DFT results

β-Si3N4(0001) with NH2 and NH coverages of 6.0 and 6.0 nm⁻², etch step (*N)2(*NH)Si(SH) + HCl(g) → (*N)2(*NH)SiCl + H2S(g) (HCl replacing SH), 1.50 nm² surface cell | r²SCAN+rVV10 (remark: the saddle may be that of another motion) | outward dipole moment of the cell at the TS relative to the unreacted surface: -0.92 e Å
Si(100)-(2×1):H (one H per dimer atom), reaction Si-H* + Ti(OMe)4 → Si-Ti(OMe)3* + MeOH (ligand exchange on a hydrogen-ended surface), 1.18 nm² supercell | r²SCAN+rVV10 | outward dipole moment of the cell at the transition state relative to the unreacted surface: 0.77 e Å | q_Hirshfeld(reacting Si) at the TS: -0.08 e | q_Hirshfeld(reacting H) at the TS: 0.04 e | q_Hirshfeld(reacting Ti) at the TS: 0.96 e | q_Hirshfeld(reacting O) at the TS: -0.21 e | net change over the step in the simulation cell's out-of-plane dipole (positive outwards, initial surface to final surface, any gas-phase product removed): 0.47 e Å
SiO2(101) (α-cristobalite, 4.9 single silanols/nm²), reaction O-H* + SnI4 → O-SnI3* + HI (first ligand exchange), 1.63 nm² supercell | r²SCAN+rVV10 | net change over the step in the simulation cell's out-of-plane dipole (positive outwards, initial surface to final surface, any gas-phase product removed): 0.18 e Å
H-covered Ge(111) with one adatom bound to each topmost Ge, etch step (*Ge)GeH3 + HF(g) → *GeH + GeH3F(g) (HF breaking the last Ge-Ge back bond), 1.25 nm² surface cell | r²SCAN+rVV10 | outward dipole moment of the cell at the TS relative to the unreacted surface: 0.17 e Å | Hirshfeld partial charge on the reacting fluorine in the transition state: -0.14 e | Hirshfeld partial charge on the reacting hydrogen in the transition state: 0.06 e | change in perpendicular dipole moment per cell from the starting surface to the end of the step (positive towards the vacuum, any evolved gas removed): -0.01 e Å
Si0.5Ge0.5(100)-(2×1), with one H on each dimer atom, etch step (*Ge)2GeH2 → the surface without it + GeH2(g) (GeH2 leaving; once the site has reacted with 1 H2), 1.22 nm² cell | r²SCAN+rVV10 (remark: one random arrangement of the alloy) | change in perpendicular dipole moment per cell from the starting surface to the end of the step (positive towards the vacuum, any evolved gas removed): -0.05 e Å
hydroxylated α-Al2O3(0001), with 15.3 bridging OH per nm², reaction O-BCl2* + H2O → O-BCl(OH)* + HCl (co-reactant's ligand exchange; following O-H* + BCl3 → O-BCl2* + HCl; the grafted B is bonded to one O of the surface), 1.37 nm² cell | r²SCAN+rVV10 | net change over the step in the simulation cell's out-of-plane dipole (positive outwards, initial surface to final surface, any gas-phase product removed): -0.12 e Å
otherwise clean AlN(11-20) surface, reaction H2O(g) + H* → OH* + H2(g) (exchange with a surface group; the molecule's H atom bonds to the surface group's H atom, and the rest of the molecule stays on the surface) at a surface Al atom, 1.07 nm² supercell | r²SCAN+rVV10 (remark: the saddle may be that of another motion) | outward dipole moment of the cell at the transition state relative to the unreacted surface: -0.08 e Å
hydrogen-terminated 4H-SiC(000-1) surface, reaction NH2(g) + H* → NH3(g) (abstraction by a radical) at a surface C atom, 0.98 nm² supercell | r²SCAN+rVV10 | outward dipole moment of the cell at the transition state relative to the unreacted surface: -0.14 e Å | net change over the step in the simulation cell's out-of-plane dipole (positive outwards, initial surface to final surface, any gas-phase product removed): -0.05 e Å